At the r²SCAN+U level, a (010)-oriented chromium(II) chloride surface (Pnnm) (outermost layer Cl, subsurface Cr, from the bulk band edges) shows an E<sub>vac</sub> − E<sub>CBM</sub> of 4.33 eV.
According to HSE06, a (101)-oriented Ba2 O5 W1 surface (Pnma) (outermost layer 2 O, subsurface Ba, from the bulk band edges) has an E<sub>vac</sub> − E<sub>CBM</sub> of 1.39 eV.
According to HSE06, a (010)-oriented Cl2 Hg5 O4 surface (Ibam) (outermost layer Hg, subsurface HgO<sub>2</sub>, from the bulk band edges) has an E<sub>vac</sub> − E<sub>CBM</sub> of 5.26 eV.
At the HSE06 level, a (110)-oriented cesium tetrachloroplatinate surface (P4/mmm) (outermost layer a half-occupied layer of Cs, subsurface Cl, from the bulk band edges) shows an E<sub>vac</sub> − E<sub>CBM</sub> of 1.63 eV.
According to r²SCAN+rVV10, a (110)-oriented As4 Be1 Mg1 Sn2 surface (I-4) (outermost layer As, subsurface MgSn, from the bulk band edges) has an E<sub>vac</sub> − E<sub>CBM</sub> of 4.08 eV.
At the HSE06 level, a (20-1)-oriented La3 N1 O1 Se2 surface (C2/m) (outermost layer O, subsurface La, from the bulk band edges) shows an E<sub>vac</sub> − E<sub>CBM</sub> of 2.20 eV.
According to HSE06, a (11-1)-oriented Li2 Se3 Sn1 surface (Cc) (outermost layer 2 Se, subsurface 2 Li, from the bulk band edges) has an E<sub>vac</sub> − E<sub>CBM</sub> of 4.15 eV.
According to HSE06, a (11-20)-oriented C18 La11 Mn3 surface (R-3) (outermost layer a half-occupied layer of La, subsurface 3 C, from the bulk band edges) has an E<sub>vac</sub> − E<sub>CBM</sub> of 1.67 eV.
According to HSE06, a (001)-oriented Al2 Ca3 P4 surface (C2/c) (outermost layer a half-occupied layer of Ca, subsurface Al, from the bulk band edges) has an E<sub>vac</sub> − E<sub>CBM</sub> of 2.15 eV.
According to r²SCAN, the (001) surface of DyAgSe2 (P212121) (ending in Se over DyAg, Se and Se, from the bulk band edges) (remark: 4f levels left out) has an E<sub>vac</sub> − E<sub>CBM</sub> of 4.40 eV.
At the r²SCAN level, a (001)-oriented H8 O8 Sn1 Sr2 surface (P2<sub>1</sub>/c) (outermost layer a half-occupied layer of O<sub>4</sub>H<sub>2</sub>, subsurface 2 H, from the bulk band edges) shows an E<sub>vac</sub> − E<sub>CBM</sub> of 1.84 eV.
At the HSE06 level, a (100)-oriented Pr1 S6 Y3 surface (P2<sub>1</sub>/m) (outermost layer S, subsurface Y and S, from the bulk band edges) (remark: 4f levels left out) shows an E<sub>vac</sub> − E<sub>CBM</sub> of 3.90 eV.
According to r²SCAN, a (0001)-oriented Cs1 Nd1 O2 surface (P6<sub>3</sub>/mmc) (outermost layer a half-occupied layer of Cs, subsurface O, from the bulk band edges) (remark: 4f levels left out) has an E<sub>vac</sub> − E<sub>CBM</sub> of -1.18 eV.
At the r²SCAN level, a (20-1)-oriented alpha-Ga<sub>4</sub>GeO<sub>8</sub> surface (outermost layer O, subsurface Ga, from the bulk band edges) shows an E<sub>vac</sub> − E<sub>CBM</sub> of 6.11 eV.
According to HSE06, a (001)-oriented Sc1 Sr1 Te4 Y1 surface (P2/m) (outermost layer a half-occupied layer of Sr, subsurface 2 Te, from the bulk band edges) has an E<sub>vac</sub> − E<sub>CBM</sub> of 1.73 eV.
According to r²SCAN+rVV10, a (100)-oriented Ba1 Se4 Si1 Sn1 surface (P2<sub>1</sub>/m) (outermost layer 2 Se, subsurface Si, from the bulk band edges) has an E<sub>vac</sub> − E<sub>CBM</sub> of 3.35 eV.
At the HSE06 level, a (100)-oriented tellurium dioxide surface (C2) (outermost layer O, subsurface Te, from the bulk band edges) shows an E<sub>vac</sub> − E<sub>CBM</sub> of 2.74 eV.
At the HSE06 level, a (001)-oriented Ag2 Be1 S4 Sn1 surface (I-42m) (outermost layer a half-occupied layer of Ag, subsurface 2 S, from the bulk band edges) shows an E<sub>vac</sub> − E<sub>CBM</sub> of 3.74 eV.
According to HSE06, a (10-11)-oriented Ba3 O9 W2 surface (R-3c) (outermost layer O (out of BaO<sub>2</sub>), subsurface BaO (out of BaO<sub>2</sub>) and O, from the bulk band edges) has an E<sub>vac</sub> − E<sub>CBM</sub> of 2.24 eV.
At the HSE06 level, the (010) surface of Sr4Ga(CN2)N3 (P21/c) (ending in half a plane of Sr over Sr, from the bulk band edges) shows an E<sub>vac</sub> − E<sub>CBM</sub> of -0.10 eV.
At the HSE06 level, the (010) surface of BaSi2O4(OH)2·2H2O (P21/c) (ending in H (out of O2H) over H, OH, O, H, SiOH, 2 O (out of O2H) and BaO, from the bulk band edges) shows an E<sub>vac</sub> − E<sub>CBM</sub> of 0.65 eV.
At the r²SCAN level, a (130)-oriented Ba2 F8 Nb1 surface (Cm) (outermost layer F, subsurface 2 F, from the bulk band edges) shows an E<sub>vac</sub> − E<sub>CBM</sub> of 3.83 eV.
At the r²SCAN+rVV10 level, a (101)-oriented C<sub>28</sub>H<sub>24</sub>CoN<sub>4</sub>O<sub>10</sub> surface (P-1) (outermost layer H, subsurface H<sub>2</sub>O (out of H<sub>3</sub>O), H<sub>2</sub>O (out of H<sub>2</sub>ON), CON (out of C<sub>2</sub>ON), C, CH (out of CH<sub>2</sub>O) and C, from the bulk band edges) shows an E<sub>vac</sub> − E<sub>CBM</sub> of 3.97 eV.
At the HSE06 level, a (100)-oriented As1 O4 Rh1 surface (I4<sub>1</sub>md) (outermost layer O, subsurface RhAsO<sub>2</sub>, from the bulk band edges) shows an E<sub>vac</sub> − E<sub>CBM</sub> of 6.07 eV.
According to HSE06, a (101)-oriented Cu1 F1 Sr1 Te1 surface (P4/nmm) (outermost layer Sr, subsurface CuF, from the bulk band edges) has an E<sub>vac</sub> − E<sub>CBM</sub> of 0.55 eV.
At the HSE06 level, a (130)-oriented Au1 Ba1 La1 S1 Te2 surface (Cmcm) (outermost layer Au, subsurface S, from the bulk band edges) shows an E<sub>vac</sub> − E<sub>CBM</sub> of 3.01 eV.
According to HSE06, the (101) surface of chalcopyrite ZnGeP2 (I-42d) (ending in half a plane of P over Zn, P and Ge, from the bulk band edges) has an E<sub>vac</sub> − E<sub>CBM</sub> of 3.26 eV. Experimentally, ZnGeP2 (I-42d) has an electron affinity of 3.58 eV.
At the r²SCAN+rVV10 level, a (40-1)-oriented Ag1 Cu1 Te3 Ti1 surface (C2/m) (outermost layer AgTe, subsurface Te, from the bulk band edges) shows an E<sub>vac</sub> − E<sub>CBM</sub> of 4.54 eV.
At the r²SCAN level, the (110) surface of luzonite Ga3AlAs4 (P-43m) (ending in Ga2As2 over GaAlAs2, from the bulk band edges) shows an E<sub>vac</sub> − E<sub>CBM</sub> of 3.98 eV.
According to r²SCAN+U, the (10-10) surface of MnInO3 (P63cm) (ending in O over MnInO, O and MnInO3, from the bulk band edges) has an E<sub>vac</sub> − E<sub>CBM</sub> of 4.36 eV.
According to HSE06, the (010) surface of Na2W2O7 (Cmc21) (ending in Na over O, from the bulk band edges) has an E<sub>vac</sub> − E<sub>CBM</sub> of 3.89 eV.
At the HSE06 level, a (10-11)-oriented cesium nickel fluoride surface (R-3m) (outermost layer a half-occupied layer of CsF, subsurface Cs, from the bulk band edges) shows an E<sub>vac</sub> − E<sub>CBM</sub> of 0.59 eV.